compound	space group	case	method	result
RhPO4	Imma	electrons	HSE06+SOC	thermoelectric power (TEP) at 900 K with doping of 1e+18 per cubic centimetre -752 μV K⁻¹; thermoelectric power (TEP) at 900 K with doping of 1e+19 per cubic centimetre -554 μV K⁻¹; thermoelectric power (TEP) at 900 K with doping of 1e+20 per cubic centimetre -355 μV K⁻¹; thermoelectric power (TEP) at 900 K with doping of 1e+21 per cubic centimetre -155 μV K⁻¹
trigonal In₂Al₄O₉	P3̄c1, no. 165	-	r2SCAN	energy above hull (E_hull) 79 meV per atom; crystal binding energy relative to isolated atoms 5.73 eV/atom; volumetric mass density 5.42 g/cm^3